First-principles data

formula, symmetry, system, functional, remark, ⁹¹Zr hyperfine interaction tensor eigenvalue closest to zero [MHz], zirconium-91 principal hyperfine coupling (intermediate in magnitude) [MHz], ⁹¹Zr principal hyperfine coupling constant of largest magnitude [MHz]
baddeleyite (ZrO₂), -, "vacancy–chlorine complex (Vac_O–Cl_O), charge 0, spin 1/2, on the O site with 3 Zr at a mean 2.09 Å and the O site with 3 Zr at a mean 2.09 Å, about C1 symmetry, nucleus: Zr with 5 O at 2.11 to 2.34 Å and 1 Cl at 2.42 Å, with the most spin", HSE06, "hardly checked against measurements for such a metal; much of the isotropic part may be the PAW potential's error; the isotropic part is numerically unsure by about 3 MHz; the orbital term is left out, and may be large; the isotropic part lacks core polarization", 23.1, 38.5, 67.9
alpha-quartz SiO2, P3221, "Zr on Si's site next to Zr on Si's site, charge -1, spin 1/2, about C1 symmetry, nucleus: Zr with 4 O at 1.97 to 1.99 Å, part of the defect and with the most spin", HSE06, "hardly checked against measurements for such a metal; a lower, rearranged state exists; much of the isotropic part may be the PAW potential's error; the isotropic part is numerically unsure by about 3 MHz; the orbital term is left out, and may be large; the isotropic part lacks core polarization", -165, -177, -210
ordered Hf₀.₅Zr₀.₅O₂, Pc, "fluorine–aluminum complex (F_O–Al_Zr), polar orthorhombic phase, Hf and Zr in alternate (001) planes, charge -1, spin 1/2, on the O site with 1 Hf and 2 Zr at a mean 2.11 Å, about C1 symmetry, nucleus: Zr with 6 O at 2.08 to 2.44 Å and 1 F at 2.47 Å, with the most spin", HSE06, "hardly checked against measurements for such a metal; much of the isotropic part may be the PAW potential's error; the isotropic part is numerically unsure by about 3 MHz; the orbital term is left out, and may be large; the isotropic part lacks core polarization", 34.6, 68.3, 80.6